* a free-standing (010) film of 8 cation layers cut from monoclinic (P21/c) HfO2, bare: HSE06 on r2SCAN+rVV10 geometries (remark: not checked against measurements; the k-mesh can miss a band edge) electron affinity E_vac − EC (bulk EC, avg. of both faces) 3.35 eV